Simulation summary

ZnTe (space group F-43m), As on Te's site, charge -1, no free-carrier scattering, 1e20 defects/cm³ by HSE06 (partly with r2SCAN force constants) + T-matrix and Boltzmann transport (remark: the same calculation in r2SCAN missed its lab check on dopants that give free carriers) -> average inverse relaxation time for phonon-defect scattering at 0.5 THz (mass term only) 0.015 ns⁻¹, average inverse relaxation time for phonon-defect scattering at 1 THz (mass term only) 0.32 ns⁻¹, average inverse relaxation time for phonon-defect scattering at 1.5 THz (mass term only) 3.0 ns⁻¹, average inverse relaxation time for phonon-defect scattering at 2 THz (mass term only) 7.9 ns⁻¹
corundum-type Ga2O3, Zn_Ga defect, q = +1, S = 2/2, without phonon–carrier scattering, n_def = 1×10²⁰ cm⁻³ by PBEsol (partly with r2SCAN force constants) + T-matrix and Boltzmann transport (remark: the same calculation in r2SCAN missed its lab check on dopants that give free carriers; leaves out scattering by the defect's spin or reorientation; the change in the bonds probably reaches beyond the atoms calculated; sensitive to a small gap between the defect's levels) -> average inverse relaxation time for phonon-defect scattering at 1.5 THz (mass term only) 0.0011 ns⁻¹, average inverse relaxation time for phonon-defect scattering at 2 THz (mass term only) 0.0040 ns⁻¹, average inverse relaxation time for phonon-defect scattering at 3 THz (mass term only) 0.031 ns⁻¹, average inverse relaxation time for phonon-defect scattering at 4 THz (mass term only) 0.24 ns⁻¹, average inverse relaxation time for phonon-defect scattering at 6 THz (mass term only) 0.42 ns⁻¹, average inverse relaxation time for phonon-defect scattering at 8 THz (mass term only) 0.54 ns⁻¹
4H-CSi (space group P6_3mc), Ta_C defect, 4H polytype, C k site, charge state +2, 1 unpaired electron, Ta relaxed off-site, free-carrier scattering neglected, defect concentration 1×10²⁰ cm⁻³ by HSE06 (partly with r2SCAN force constants) + T-matrix and Boltzmann transport (remark: the same calculation in r2SCAN missed its lab check on dopants that give free carriers; leaves out scattering by the defect's spin or reorientation; from a small supercell, whose images affect the defect strongly) -> average inverse relaxation time for phonon-defect scattering at 2 THz (mass term only) 4.1 ns⁻¹, average inverse relaxation time for phonon-defect scattering at 3 THz (mass term only) 49 ns⁻¹, average inverse relaxation time for phonon-defect scattering at 4 THz (mass term only) 660 ns⁻¹, average inverse relaxation time for phonon-defect scattering at 6 THz (mass term only) 150 ns⁻¹, average inverse relaxation time for phonon-defect scattering at 8 THz (mass term only) 64 ns⁻¹, average inverse relaxation time for phonon-defect scattering at 12 THz (mass term only) 80 ns⁻¹
ZnInGaO4 (space group R3m), B on In's site, ordered model, charge +3, 1 unpaired electron, B relaxed off the site, no free-carrier scattering, 1e20 defects/cm³ by HSE06 (partly with r2SCAN force constants) + T-matrix and Boltzmann transport (remark: the same calculation in r2SCAN missed its lab check on dopants that give free carriers; leaves out scattering by the defect's spin or reorientation; the real, disordered material conducts heat much less well) -> average inverse relaxation time for phonon-defect scattering at 0.5 THz (mass term only) 0.012 ns⁻¹, average inverse relaxation time for phonon-defect scattering at 1 THz (mass term only) 0.18 ns⁻¹, average inverse relaxation time for phonon-defect scattering at 1.5 THz (mass term only) 0.87 ns⁻¹, average inverse relaxation time for phonon-defect scattering at 2 THz (mass term only) 1.8 ns⁻¹, average inverse relaxation time for phonon-defect scattering at 3 THz (mass term only) 12 ns⁻¹, average inverse relaxation time for phonon-defect scattering at 4 THz (mass term only) 29 ns⁻¹
zinc-blende AlP (space group F-43m), Ru on Al's site, charge +1, no free-carrier scattering, 1e20 defects/cm³ by r2SCAN + T-matrix and Boltzmann transport (remark: this method missed its lab check on dopants that give free carriers) -> average inverse relaxation time for phonon-defect scattering at 1 THz (mass term only) 0.30 ns⁻¹, average inverse relaxation time for phonon-defect scattering at 1.5 THz (mass term only) 2.2 ns⁻¹, average inverse relaxation time for phonon-defect scattering at 2 THz (mass term only) 12 ns⁻¹, average inverse relaxation time for phonon-defect scattering at 3 THz (mass term only) 210 ns⁻¹, average inverse relaxation time for phonon-defect scattering at 4 THz (mass term only) 76 ns⁻¹, average inverse relaxation time for phonon-defect scattering at 6 THz (mass term only) 52 ns⁻¹
wurtzite OZn, Mn_Zn defect, q = +1, S = 4/2, without phonon–carrier scattering, n_def = 1×10²⁰ cm⁻³ by r2SCAN + T-matrix and Boltzmann transport (remark: this method missed its lab check on dopants that give free carriers; leaves out scattering by the defect's spin or reorientation; the longest shear waves are probably too slow) -> average inverse relaxation time for phonon-defect scattering at 0.5 THz (mass term only) 0.00031 ns⁻¹, average inverse relaxation time for phonon-defect scattering at 1 THz (mass term only) 0.0047 ns⁻¹
zinc-blende AsGa, Pt_Ga defect, charge state +1, free-carrier scattering neglected, defect concentration 1 × 10²⁰ cm⁻³ by r2SCAN + T-matrix and Boltzmann transport (remark: this method missed its lab check on dopants that give free carriers; rough, as its electronic state depends on the k-points; rough, as its distortion may be an artifact of one k-point; sensitive to a small gap between the defect's levels) -> average inverse relaxation time for phonon-defect scattering at 0.5 THz (mass term only) 0.039 ns⁻¹, average inverse relaxation time for phonon-defect scattering at 1 THz (mass term only) 1.1 ns⁻¹, average inverse relaxation time for phonon-defect scattering at 1.5 THz (mass term only) 23 ns⁻¹, average inverse relaxation time for phonon-defect scattering at 2 THz (mass term only) 62 ns⁻¹, average inverse relaxation time for phonon-defect scattering at 3 THz (mass term only) 24 ns⁻¹, average inverse relaxation time for phonon-defect scattering at 4 THz (mass term only) 9.0 ns⁻¹
B3 AlSb, P_Al defect, 1 × 10²⁰ cm⁻³ defects in the +1 charge state, 1 unpaired electron each, excluding scattering by free carriers by PBEsol (partly with r2SCAN force constants) + T-matrix and Boltzmann transport (remark: the same calculation in r2SCAN missed its lab check on dopants that give free carriers; leaves out scattering by the defect's spin or reorientation; from a small supercell, whose images affect the defect strongly) -> average inverse relaxation time for phonon-defect scattering at 0.5 THz (mass term only) 9.1e-05 ns⁻¹, average inverse relaxation time for phonon-defect scattering at 1 THz (mass term only) 0.0021 ns⁻¹, average inverse relaxation time for phonon-defect scattering at 1.5 THz (mass term only) 0.032 ns⁻¹, average inverse relaxation time for phonon-defect scattering at 2 THz (mass term only) 0.11 ns⁻¹, average inverse relaxation time for phonon-defect scattering at 3 THz (mass term only) 0.038 ns⁻¹